FeAsO4 [P6422]
functional: r²SCAN+U shifted to the HSE06 gap
direct optical absorption onset E$_{onset}$ at 1 μm⁻¹: 4.55 eV
computed optical absorption onset relative to E$_{g}$: 0.04 eV
direct optical absorption onset E$_{onset}$ at 10 μm⁻¹: 4.71 eV
absorption coefficient at 589 nm from direct transitions: 0.00 per μm
ideal PCE at 0.5 μm absorber thickness (direct transitions only): 0.0 %

CsGeO$_{5}$Pa [C2/c]
functional: r²SCAN shifted to the HSE06 gap + spin-orbit coupling
direct optical absorption onset E$_{onset}$ at 1 μm⁻¹: 5.07 eV
computed optical absorption onset relative to E$_{g}$: 0.33 eV
direct optical absorption onset E$_{onset}$ at 10 μm⁻¹: 5.70 eV
absorption coefficient at 589 nm from direct transitions: 0.00 per μm
ideal PCE at 0.5 μm absorber thickness (direct transitions only): 0.0 %

Cl$_{2}$HK$_{3}$O$_{6}$PdS$_{2}$ [Cmc2$_{1}$]
functional: r²SCAN shifted to the HSE06 gap
direct optical absorption onset E$_{onset}$ at 1 μm⁻¹: 3.81 eV
computed optical absorption onset relative to E$_{g}$: 0.14 eV
direct optical absorption onset E$_{onset}$ at 10 μm⁻¹: 3.95 eV
absorption coefficient at 589 nm from direct transitions: 0.00 per μm
ideal PCE at 0.5 μm absorber thickness (direct transitions only): 0.3 %

BaF$_{7}$FeZn [P2$_{1}$/c]
functional: r²SCAN+U shifted to the HSE06 gap
direct optical absorption onset E$_{onset}$ at 1 μm⁻¹: 5.09 eV
computed optical absorption onset relative to E$_{g}$: 0.00 eV
direct optical absorption onset E$_{onset}$ at 10 μm⁻¹: 6.46 eV
absorption coefficient at 589 nm from direct transitions: 0.00 per μm
ideal PCE at 0.5 μm absorber thickness (direct transitions only): 0.0 %

C$_{16}$H$_{12}$CdN$_{2}$O$_{8}$ [P2/c]
functional: r²SCAN+rVV10 shifted to the HSE06 gap
direct optical absorption onset E$_{onset}$ at 1 μm⁻¹: 4.01 eV
computed optical absorption onset relative to E$_{g}$: 0.06 eV
direct optical absorption onset E$_{onset}$ at 10 μm⁻¹: 4.56 eV
absorption coefficient at 589 nm from direct transitions: 0.00 per μm
ideal PCE at 0.5 μm absorber thickness (direct transitions only): 0.0 %

BeNa$_{6}$S$_{4}$ [P6$_{3}$mc]
functional: r²SCAN shifted to the HSE06 gap
direct optical absorption onset E$_{onset}$ at 1 μm⁻¹: 3.62 eV
computed optical absorption onset relative to E$_{g}$: 0.15 eV
direct optical absorption onset E$_{onset}$ at 10 μm⁻¹: 4.38 eV
absorption coefficient at 589 nm from direct transitions: 0.00 per μm
ideal PCE at 0.5 μm absorber thickness (direct transitions only): 1.0 %

C$_{2}$H$_{5}$N$_{4}$Cl [P2$_{1}$]
functional: r²SCAN+rVV10 shifted to the HSE06 gap
direct optical absorption onset E$_{onset}$ at 1 μm⁻¹: 5.26 eV
computed optical absorption onset relative to E$_{g}$: 0.07 eV
direct optical absorption onset E$_{onset}$ at 10 μm⁻¹: 5.34 eV
absorption coefficient at 589 nm from direct transitions: 0.00 per μm
ideal PCE at 0.5 μm absorber thickness (direct transitions only): 0.0 %

C11H11CdN3O8 [P-1]
functional: r²SCAN+rVV10 shifted to the HSE06 gap
direct optical absorption onset E$_{onset}$ at 1 μm⁻¹: 3.17 eV
computed optical absorption onset relative to E$_{g}$: 0.05 eV
direct optical absorption onset E$_{onset}$ at 10 μm⁻¹: 4.33 eV
absorption coefficient at 589 nm from direct transitions: 0.00 per μm
ideal PCE at 0.5 μm absorber thickness (direct transitions only): 1.4 %

AgBr$_{6}$RbZr [P-31c]
functional: r²SCAN+rVV10 shifted to the HSE06 gap
direct optical absorption onset E$_{onset}$ at 1 μm⁻¹: 3.17 eV
computed optical absorption onset relative to E$_{g}$: 0.01 eV
direct optical absorption onset E$_{onset}$ at 10 μm⁻¹: 3.33 eV
absorption coefficient at 589 nm from direct transitions: 0.00 per μm
ideal PCE at 0.5 μm absorber thickness (direct transitions only): 2.7 %

Zn3Si4O10(OH)2 [P-1]
functional: r²SCAN+rVV10 shifted to the HSE06 gap
direct optical absorption onset E$_{onset}$ at 1 μm⁻¹: 6.70 eV
computed optical absorption onset relative to E$_{g}$: 0.86 eV
direct optical absorption onset E$_{onset}$ at 10 μm⁻¹: 7.46 eV
absorption coefficient at 589 nm from direct transitions: 0.00 per μm
ideal PCE at 0.5 μm absorber thickness (direct transitions only): 0.0 %

BrCdClO$_{2}$Sn$_{2}$ [Cm]
functional: r²SCAN+rVV10 shifted to the HSE06 gap
direct optical absorption onset E$_{onset}$ at 1 μm⁻¹: 2.99 eV
computed optical absorption onset relative to E$_{g}$: 0.15 eV
direct optical absorption onset E$_{onset}$ at 10 μm⁻¹: 3.80 eV
absorption coefficient at 589 nm from direct transitions: 0.00 per μm
ideal PCE at 0.5 μm absorber thickness (direct transitions only): 4.3 %

O$_{8}$Sb$_{3}$Ta [P1]
functional: r²SCAN shifted to the HSE06 gap
direct optical absorption onset E$_{onset}$ at 1 μm⁻¹: 3.92 eV
computed optical absorption onset relative to E$_{g}$: 0.65 eV
direct optical absorption onset E$_{onset}$ at 10 μm⁻¹: 4.33 eV
absorption coefficient at 589 nm from direct transitions: 0.00 per μm
ideal PCE at 0.5 μm absorber thickness (direct transitions only): 0.6 %

CrNbO$_{6}$Sr$_{2}$ [C2/m]
functional: r²SCAN+U shifted to the HSE06 gap
direct optical absorption onset E$_{onset}$ at 1 μm⁻¹: 4.35 eV
computed optical absorption onset relative to E$_{g}$: 0.95 eV
direct optical absorption onset E$_{onset}$ at 10 μm⁻¹: 4.46 eV
absorption coefficient at 589 nm from direct transitions: 0.00 per μm
ideal PCE at 0.5 μm absorber thickness (direct transitions only): 0.0 %

BaF$_{10}$S$_{2}$ [C2/c]
functional: r²SCAN+rVV10 shifted to the HSE06 gap
direct optical absorption onset E$_{onset}$ at 1 μm⁻¹: 6.41 eV
computed optical absorption onset relative to E$_{g}$: 0.01 eV
direct optical absorption onset E$_{onset}$ at 10 μm⁻¹: 6.46 eV
absorption coefficient at 589 nm from direct transitions: 0.00 per μm
ideal PCE at 0.5 μm absorber thickness (direct transitions only): 0.0 %

Br$_{8}$PaSrTl$_{2}$ [P2/m]
functional: r²SCAN+rVV10 shifted to the HSE06 gap
direct optical absorption onset E$_{onset}$ at 1 μm⁻¹: 4.62 eV
computed optical absorption onset relative to E$_{g}$: 1.35 eV
direct optical absorption onset E$_{onset}$ at 10 μm⁻¹: 6.02 eV
absorption coefficient at 589 nm from direct transitions: 0.00 per μm
ideal PCE at 0.5 μm absorber thickness (direct transitions only): 0.2 %

Ca$_{2}$O$_{6}$PaTm [R3]
functional: r²SCAN shifted to the HSE06 gap
remark: 4f levels left out
direct optical absorption onset E$_{onset}$ at 1 μm⁻¹: 5.57 eV
computed optical absorption onset relative to E$_{g}$: 0.16 eV
direct optical absorption onset E$_{onset}$ at 10 μm⁻¹: 6.22 eV
absorption coefficient at 589 nm from direct transitions: 0.00 per μm
ideal PCE at 0.5 μm absorber thickness (direct transitions only): 0.0 %

CrNaO$_{4}$Tl [P2$_{1}$/m]
functional: r²SCAN shifted to the HSE06 gap
direct optical absorption onset E$_{onset}$ at 1 μm⁻¹: 3.98 eV
computed optical absorption onset relative to E$_{g}$: 0.17 eV
direct optical absorption onset E$_{onset}$ at 10 μm⁻¹: 4.20 eV
absorption coefficient at 589 nm from direct transitions: 0.00 per μm
ideal PCE at 0.5 μm absorber thickness (direct transitions only): 0.0 %

CsDyS$_{2}$ [P6$_{3}$/mmc]
functional: r²SCAN+rVV10 shifted to the HSE06 gap
remark: 4f levels left out
direct optical absorption onset E$_{onset}$ at 1 μm⁻¹: 3.74 eV
computed optical absorption onset relative to E$_{g}$: 0.67 eV
direct optical absorption onset E$_{onset}$ at 10 μm⁻¹: 3.90 eV
absorption coefficient at 589 nm from direct transitions: 0.00 per μm
ideal PCE at 0.5 μm absorber thickness (direct transitions only): 0.3 %

Al$_{2}$Ge$_{2}$O$_{7}$ [C2/m]
functional: r²SCAN shifted to the HSE06 gap
direct optical absorption onset E$_{onset}$ at 1 μm⁻¹: 6.00 eV
computed optical absorption onset relative to E$_{g}$: 0.30 eV
direct optical absorption onset E$_{onset}$ at 10 μm⁻¹: 6.96 eV
absorption coefficient at 589 nm from direct transitions: 0.00 per μm
ideal PCE at 0.5 μm absorber thickness (direct transitions only): 0.0 %

C6H24Ba2N2NiO24 [P-1]
functional: r²SCAN+U+rVV10 shifted to the HSE06 gap
direct optical absorption onset E$_{onset}$ at 1 μm⁻¹: 5.57 eV
computed optical absorption onset relative to E$_{g}$: 0.66 eV
direct optical absorption onset E$_{onset}$ at 10 μm⁻¹: 6.62 eV
absorption coefficient at 589 nm from direct transitions: 0.00 per μm
ideal PCE at 0.5 μm absorber thickness (direct transitions only): 0.0 %

Cl$_{2}$O$_{8}$Se$_{2}$Sr$_{2}$ [C2/m]
functional: r²SCAN shifted to the HSE06 gap
direct optical absorption onset E$_{onset}$ at 1 μm⁻¹: 4.42 eV
computed optical absorption onset relative to E$_{g}$: 0.32 eV
direct optical absorption onset E$_{onset}$ at 10 μm⁻¹: 7.56 eV
absorption coefficient at 589 nm from direct transitions: 0.00 per μm
ideal PCE at 0.5 μm absorber thickness (direct transitions only): 0.0 %

CsDyO$_{8}$Se$_{2}$ [P-3]
functional: r²SCAN shifted to the HSE06 gap
remark: 4f levels left out
direct optical absorption onset E$_{onset}$ at 1 μm⁻¹: 6.78 eV
computed optical absorption onset relative to E$_{g}$: 0.54 eV
direct optical absorption onset E$_{onset}$ at 10 μm⁻¹: 7.30 eV
absorption coefficient at 589 nm from direct transitions: 0.00 per μm
ideal PCE at 0.5 μm absorber thickness (direct transitions only): 0.0 %

KPbAsF6 [P3]
functional: r²SCAN shifted to the HSE06 gap + spin-orbit coupling
direct optical absorption onset E$_{onset}$ at 1 μm⁻¹: 6.25 eV
computed optical absorption onset relative to E$_{g}$: 0.71 eV
direct optical absorption onset E$_{onset}$ at 10 μm⁻¹: 6.31 eV
absorption coefficient at 589 nm from direct transitions: 0.00 per μm
ideal PCE at 0.5 μm absorber thickness (direct transitions only): 0.0 %

Ca$_{3}$O$_{18}$Rh$_{2}$Se$_{6}$ [R-3c]
functional: r²SCAN shifted to the HSE06 gap
direct optical absorption onset E$_{onset}$ at 1 μm⁻¹: 3.65 eV
computed optical absorption onset relative to E$_{g}$: 0.02 eV
direct optical absorption onset E$_{onset}$ at 10 μm⁻¹: 3.97 eV
absorption coefficient at 589 nm from direct transitions: 0.00 per μm
ideal PCE at 0.5 μm absorber thickness (direct transitions only): 0.7 %